DFT results

substrate-free ultrathin film of anatase-type TiO2 (parent space group I41/amd, (001) orientation, 6 cation layers), 2×2 slab, coverage of 6 H2O per 57 Å² on each face by r²SCAN+rVV10 (remark: not checked against measurements; these methods wrongly put other TiO2 phases below rutile) → relative energy (bulk P42/mnm rutile plus free H2O at 0 K taken as zero) -153.2 meV per cation, bulk energy difference ΔE (parent crystal minus P42/mnm rutile) -4.3 meV per cation